First-principles data

## triclinic HfZrBr2Cl6 in P1
PBE0 results
remark: doubtful: it includes the strain energy of another functional's geometry
excess enthalpy over a mechanical mixture of P2 HfZrCl8 and P2 HfZrBr8: 0.224 meV per atom

## triclinic HfZrBr7Cl in P1
PBE+D3(BJ) results
excess enthalpy over a mechanical mixture of P2 HfZrCl8 and P2 HfZrBr8: 1.189 meV per atom

## monoclinic HfZrBr4Cl4 in P2
PBE+D3(BJ) results
excess enthalpy over a mechanical mixture of P2 HfZrCl8 and P2 HfZrBr8: 0.296 meV per atom